DFT results

r²SCAN run on cubic Rh1 Sb1 V1 (space group F-43m, no. 216) finished: volume-normalized absorption cross section of a small nanosphere in water (400–700 nm) = 9.4 μm²/μm³, volume-normalized absorption cross section of a small nanosphere in water (700–1350 nm) = 5.4 μm²/μm³
r²SCAN run on tetragonal Hf1 Pd7 (space group I4/mmm, no. 139) finished: volume-normalized absorption cross section of a small nanosphere in water (400–700 nm) = 14 μm²/μm³, volume-normalized absorption cross section of a small nanosphere in water (700–1350 nm) = 4.0 μm²/μm³
r²SCAN run on hexagonal C1 P1 Zr2 (space group P63/mmc, no. 194) finished: volume-normalized absorption cross section of a small nanosphere in water (400–700 nm) = 12 μm²/μm³, volume-normalized absorption cross section of a small nanosphere in water (700–1350 nm) = 7.8 μm²/μm³
r²SCAN run on tetragonal C1 Co1 Hf1 Ru2 (space group P4/mmm, no. 123) finished: volume-normalized absorption cross section of a small nanosphere in water (400–700 nm) = 6.7 μm²/μm³, volume-normalized absorption cross section of a small nanosphere in water (700–1350 nm) = 3.0 μm²/μm³
r²SCAN run on CaAlB14 (space group Imma) finished: volume-normalized absorption cross section of a small nanosphere in water (400–700 nm) = 4.2 μm²/μm³, volume-normalized absorption cross section of a small nanosphere in water (700–1350 nm) = 9.3 μm²/μm³
r²SCAN run on hexagonal Ge1 Ir1 Sc1 (space group P-62m, no. 189) finished: volume-normalized absorption cross section of a small nanosphere in water (400–700 nm) = 15 μm²/μm³, volume-normalized absorption cross section of a small nanosphere in water (700–1350 nm) = 4.5 μm²/μm³
r²SCAN run on orthorhombic Au1 Ho2 (space group Pnma, no. 62) finished: volume-normalized absorption cross section of a small nanosphere in water (400–700 nm) = 20 μm²/μm³, volume-normalized absorption cross section of a small nanosphere in water (700–1350 nm) = 5.7 μm²/μm³
r²SCAN run on tetragonal Ir4 Mn1 Ti5 (space group P4/mmm, no. 123) finished: volume-normalized absorption cross section of a small nanosphere in water (400–700 nm) = 8.7 μm²/μm³, volume-normalized absorption cross section of a small nanosphere in water (700–1350 nm) = 4.0 μm²/μm³
r²SCAN run on monoclinic Au4 Sc2 Zn3 (space group C2/m, no. 12) finished: volume-normalized absorption cross section of a small nanosphere in water (400–700 nm) = 22 μm²/μm³, volume-normalized absorption cross section of a small nanosphere in water (700–1350 nm) = 4.3 μm²/μm³
r²SCAN run on tetragonal ordered Zr0.2Ti0.8Ir (space group P4/mmm, no. 123) finished: volume-normalized absorption cross section of a small nanosphere in water (400–700 nm) = 8.7 μm²/μm³, volume-normalized absorption cross section of a small nanosphere in water (700–1350 nm) = 4.8 μm²/μm³
r²SCAN run on tetragonal Hf1 Si1 Zn2 (space group P4/mmm, no. 123) finished: volume-normalized absorption cross section of a small nanosphere in water (400–700 nm) = 11 μm²/μm³, volume-normalized absorption cross section of a small nanosphere in water (700–1350 nm) = 7.3 μm²/μm³
r²SCAN run on TaPd6Ga (space group P4/mmm) finished: volume-normalized absorption cross section of a small nanosphere in water (400–700 nm) = 9.3 μm²/μm³, volume-normalized absorption cross section of a small nanosphere in water (700–1350 nm) = 2.2 μm²/μm³
r²SCAN run on Zn17In2 (space group R-3m) finished: volume-normalized absorption cross section of a small nanosphere in water (400–700 nm) = 4.2 μm²/μm³, volume-normalized absorption cross section of a small nanosphere in water (700–1350 nm) = 1.2 μm²/μm³
r²SCAN run on tetragonal Ir1 Pd1 Y2 (space group P4/mmm, no. 123) finished: volume-normalized absorption cross section of a small nanosphere in water (400–700 nm) = 26 μm²/μm³, volume-normalized absorption cross section of a small nanosphere in water (700–1350 nm) = 6.1 μm²/μm³
r²SCAN run on orthorhombic Ca1 Ga4 Pt1 (space group Cmcm, no. 63) finished: volume-normalized absorption cross section of a small nanosphere in water (400–700 nm) = 14 μm²/μm³, volume-normalized absorption cross section of a small nanosphere in water (700–1350 nm) = 4.0 μm²/μm³
r²SCAN run on tetragonal Co1 Pd4 Sc5 (space group P4/mmm, no. 123) finished: volume-normalized absorption cross section of a small nanosphere in water (400–700 nm) = 26 μm²/μm³, volume-normalized absorption cross section of a small nanosphere in water (700–1350 nm) = 7.7 μm²/μm³
r²SCAN run on Ca4AuIn3 (space group P4/mmm) finished: volume-normalized absorption cross section of a small nanosphere in water (400–700 nm) = 30 μm²/μm³, volume-normalized absorption cross section of a small nanosphere in water (700–1350 nm) = 5.3 μm²/μm³
r²SCAN run on orthorhombic Ba1 Ni2 Si2 (space group Cmcm, no. 63) finished: volume-normalized absorption cross section of a small nanosphere in water (400–700 nm) = 22 μm²/μm³, volume-normalized absorption cross section of a small nanosphere in water (700–1350 nm) = 7.3 μm²/μm³
r²SCAN run on monoclinic In2 Sr2 Zn1 (space group C2/m, no. 12) finished: volume-normalized absorption cross section of a small nanosphere in water (400–700 nm) = 21 μm²/μm³, volume-normalized absorption cross section of a small nanosphere in water (700–1350 nm) = 6.1 μm²/μm³
r²SCAN run on orthorhombic Au3 Pd2 Y1 (space group Imm2, no. 44) finished: volume-normalized absorption cross section of a small nanosphere in water (400–700 nm) = 17 μm²/μm³, volume-normalized absorption cross section of a small nanosphere in water (700–1350 nm) = 3.6 μm²/μm³
r²SCAN run on orthorhombic Ge1 Ir1 O4 (space group Cmmm, no. 65) finished: volume-normalized absorption cross section of a small nanosphere in water (400–700 nm) = 3.4 μm²/μm³, volume-normalized absorption cross section of a small nanosphere in water (700–1350 nm) = 13 μm²/μm³
r²SCAN run on orthorhombic Ca1 Pt6 Sc5 (space group Cmmm, no. 65) finished: volume-normalized absorption cross section of a small nanosphere in water (400–700 nm) = 34 μm²/μm³, volume-normalized absorption cross section of a small nanosphere in water (700–1350 nm) = 5.0 μm²/μm³
r²SCAN run on monoclinic Ag3 Ga1 La1 (space group Cm, no. 8) finished: volume-normalized absorption cross section of a small nanosphere in water (400–700 nm) = 23 μm²/μm³, volume-normalized absorption cross section of a small nanosphere in water (700–1350 nm) = 4.5 μm²/μm³
r2SCAN+rVV10 run on rhombohedral As1 Cu1 Sb1 Te1 (space group R-3m, no. 166) finished: volume-normalized absorption cross section of a small nanosphere in water (400–700 nm) = 11 μm²/μm³, volume-normalized absorption cross section of a small nanosphere in water (700–1350 nm) = 9.6 μm²/μm³
r²SCAN run on tetragonal B2 La2 N2 Ni1 Ru1 (space group P-4m2, no. 115) finished: volume-normalized absorption cross section of a small nanosphere in water (400–700 nm) = 18 μm²/μm³, volume-normalized absorption cross section of a small nanosphere in water (700–1350 nm) = 7.8 μm²/μm³
r²SCAN run on monoclinic Cu1 S5 Sc6 (space group C2/m, no. 12) finished: volume-normalized absorption cross section of a small nanosphere in water (400–700 nm) = 36 μm²/μm³, volume-normalized absorption cross section of a small nanosphere in water (700–1350 nm) = 5.9 μm²/μm³
r²SCAN run on La5RuSn3 (space group P63/mcm) finished: volume-normalized absorption cross section of a small nanosphere in water (400–700 nm) = 16 μm²/μm³, volume-normalized absorption cross section of a small nanosphere in water (700–1350 nm) = 5.9 μm²/μm³
r²SCAN run on orthorhombic Al2 Ga1 Ge2 Ir1 Sc3 (space group Amm2, no. 38) finished: volume-normalized absorption cross section of a small nanosphere in water (400–700 nm) = 9.3 μm²/μm³, volume-normalized absorption cross section of a small nanosphere in water (700–1350 nm) = 3.5 μm²/μm³
r²SCAN run on Ti2Rh5Sn (space group Pbam) finished: volume-normalized absorption cross section of a small nanosphere in water (400–700 nm) = 6.5 μm²/μm³, volume-normalized absorption cross section of a small nanosphere in water (700–1350 nm) = 2.6 μm²/μm³
r²SCAN run on monoclinic Al1 Pt2 Sn1 Sr1 (space group P21/m, no. 11) finished: volume-normalized absorption cross section of a small nanosphere in water (400–700 nm) = 29 μm²/μm³, volume-normalized absorption cross section of a small nanosphere in water (700–1350 nm) = 5.4 μm²/μm³
r²SCAN run on tetragonal Ga4 Ni1 Rh5 (space group P4/mmm, no. 123) finished: volume-normalized absorption cross section of a small nanosphere in water (400–700 nm) = 14 μm²/μm³, volume-normalized absorption cross section of a small nanosphere in water (700–1350 nm) = 4.4 μm²/μm³
r2SCAN+rVV10 run on orthorhombic Bi2 C1 Hf3 (space group Immm, no. 71) finished: volume-normalized absorption cross section of a small nanosphere in water (400–700 nm) = 13 μm²/μm³, volume-normalized absorption cross section of a small nanosphere in water (700–1350 nm) = 6.7 μm²/μm³